| Crystal | Space group | System | Functional | Result |
|---|---|---|---|---|
| Sn4Cu4Dy3 | Immm | - | r²SCAN | ΔH_f -0.6 eV atom⁻¹ |
| InZnPTe | R3m | - | HSE06 with spin-orbit coupling where it matters, at 300 K | hole density-of-states effective mass (HSE06) 0.38 m_e |
| Ni3Rh2 | Immm | - | r²SCAN | largest atomic magnetic moment 0.97 μB; magnetization 0.86 T; absolute spin polarisation at the Fermi level 62 %; energy of the lowest non-ferromagnetic order relative to the ferromagnetic state 52 meV per magnetic atom |
| Bi2Te2S | R-3m | - | HSE06+D3 | magnetic moment 0.0 Bohr magnetons per atom |
| Ni3BaSi2 | P6_3/mmc | - | PBEsol | crystallographic density D_x 6.24 g/cc; energy relative to competing phases 43 meV per atom; density of states at the Fermi level 0.64 per eV per atom |
| Ga2BaB2O7 | Cmcm | - | HSE06 | calculated band-gap energy 6.1 eV |
| monoclinic double perovskite NbNdBa2O6 | C2/m | - | r²SCAN | ΔH_f -3.3 eV atom⁻¹ |
| (21-32)-oriented Zr5Sb3S surface | P6_3/mcm | - | PBEsol | surface formation energy 1.4 J m⁻² |
| Ir5MnMg2B2 | P4/mbm | - | r²SCAN | largest atomic magnetic moment 3.42 μB; magnetization 0.00 T; absolute spin polarisation at the Fermi level 0.00 %; energy of the lowest non-ferromagnetic order relative to the ferromagnetic state -128 meV per magnetic atom |
| InRb3O3 | P2_1/c | - | r²SCAN | crystallographic density D_x 4.47 g/cc; energy relative to competing phases -9 meV per atom; E_coh 3.41 eV atom⁻¹ |
| Nb3TiO6 | R-3 | - | HSE06 | calculated minimum direct band gap 1.53 eV |
| (10-14)-oriented Ni3Mg2P surface | R-3m | no spin | r2SCAN+rVV10 | surface formation energy 1.8 J m⁻² |
| Ti2In2O7 | Fd-3m | - | an optimally tuned hybrid with spin-orbit coupling | calculated band-gap energy 2.2 eV |
| Hf6N5 | C2/m | dilute Te solute | r²SCAN | Te solution enthalpy 4.26 eV; enthalpy of dissolution per Te atom at saturation 5.56 eV; misfit volume of Te 13.7 Å3 |
| Ni2MgYGe2 | P-3m1 | - | PBEsol | crystallographic density D_x 6.51 g/cc; density of states at the Fermi level 0.53 per eV per atom |
| Fe3Co4Ge | P4/mmm | (112) surface | r²SCAN | r²SCAN ΔE_ads(O) -0.888 eV |
| (310)-oriented PtTi3 surface | Pm-3n | - | r²SCAN | surface formation energy 2.3 J m⁻² |
| Bi2SnPt3 | Cmcm | - | r²SCAN | bulk modulus B_0 123 GPa |
| (110)-oriented W7Ti surface | Im-3m | slab: large | RPBE | RPBE ΔE_ads(*H) -0.81 eV; *OH adsorption energy ΔE from RPBE -1.274 eV; RPBE adsorption energy difference ΔE_H − ΔE_OH 0.47 eV |
| Bi4GeTe7 | P-3m1 | (0001) surface | r2SCAN+rVV10 | ionisation energy I at the semilocal level 5.11 eV; CBM depth below vacuum (semi-local functional) 4.31 eV |
| IrP3O9 | P-1 | - | r²SCAN | crystallographic density D_x 3.93 g/cc; energy relative to competing phases -35 meV per atom; E_coh 5.24 eV atom⁻¹ |
| MoPa3Li12Se16 | P1 | - | r²SCAN | crystallographic density D_x 5.14 g/cc; energy relative to competing phases 43 meV per atom; E_coh 3.99 eV atom⁻¹ |
| In2MgAc | Pnma | - | r²SCAN | crystallographic density D_x 6.66 g/cc; energy relative to competing phases 31 meV per atom; E_coh 3.01 eV atom⁻¹; density of states at the Fermi level 0.49 per eV per atom |
| Sr3P4 | Fdd2 | - | HSE06 | calculated minimum direct band gap 1.70 eV; calculated E_g^SOC 1.49 eV |